TiSi2 in Cmcm, no. 63, Cl_i diffusion, kick-out of Si by Cl, highest saddle point for 3D diffusion, Cl coordinated by 3 Si and 4 Ti, host Si atoms displaced from their lattice sites; r2SCAN; shortest Cl-Si distance 2.27 Å; shortest Cl-Ti distance 2.30 Å; distance of Cl from the nearest ideal Si site (a vacated one) 0.87 Å; length of Cl's hop 1.55 Å